Calculated properties

Compound, Space group, Case, measured, Functional, Remark, Mean electron effective mass [electron masses]
CdF₂, Pbcn, -, CdF2 (Fm-3m): electron mass = 0.4 m_e, DFT (PBEsol), -, 0.41
SnSiC₂, P3m1, biaxially strained by +2.4% in the (0001) plane, -, DFT (PBEsol), -, 0.37
InAl₃N₄, Pm, cell parameters taken from GaAl₃N₄, -, DFT (PBE), -, 0.28
CsYHgSe₃, Cmcm, biaxially strained by +1% in the (001) plane, -, DFT (r2SCAN), -, 0.27
InBAsSb, R3m, -, -, DFT (LDA), doubtful: the gap is so narrow that the bands may be inverted, 0.31
Ge₃Si₃N₈, P6̄, "-3% (0001) biaxial strain, out-of-plane dimension fixed", -, LAK, -, 0.40
NaH₂As₃O₉, P1̄, biaxially strained by -1% in the (001) plane, -, DFT (PBEsol), -, 0.50
TlGaSSe, P-6m2, -, -, r²SCAN+D3(BJ), doubtful: the gap is so narrow that the bands may be inverted, 0.08
TaSbV₂O₁₀, P4, biaxially strained by -1.6% in the (001) plane, -, DFT (PBEsol), -, 1.17
Li2PbGeSe4, I-4, -, -, DFT (PBEsol), -, 0.76
Rb₄HfPtBr₁₂, P3̄m1, -, -, DFT (PBE), -, 1.05
β-Li₂SO₄, P2₁/c, uniaxially strained by -2.25% along [010], -, r²SCAN+D3(BJ), -, 0.63
LaTeF, P4/nmm, -, -, PBE+D3, -, 0.39
Sc₂InN₃, P3̄m1, pressure: 3 GPa, -, DFT (PBEsol), -, 0.51
Li2Nb4O11, C2/m, -, -, r²SCAN+rVV10, doubtful, 1.37
MgZn₂In₂O₆, R3m, biaxially strained by +1.6% in the (0001) plane, -, TPSS, -, 0.19
Zn₂SSe, P3m1, biaxially strained by +1.6% in the (0001) plane, -, DFT (PBEsol), -, 0.13
AlSc₂InN₄, P4/mmm, -, -, DFT (PBEsol), -, 0.27
Ge₃Si₁₃, Pm, biaxially strained by +1.5% in the (001) plane, -, DFT (PBEsol), doubtful, 0.27
CdZn₂Te₃, P3m1, "under uniaxial strain of +2% in the [11̄00] direction, other dimensions fixed", -, DFT (PBE), -, 0.06
GaAlO₃, Pmn2₁, -, -, DFT (LDA), -, 0.39
Cd₂MgS₃, P3m1, biaxially strained by +2.4% in the (0001) plane, -, DFT (PBEsol), -, 0.15
Al₅P₂As₃, R3m, -, -, DFT (r2SCAN), -, 0.32
baddeleyite-type NbNO, P2₁/c, biaxially strained by +1.5% in the (001) plane, -, r²SCAN+rVV10, -, 1.21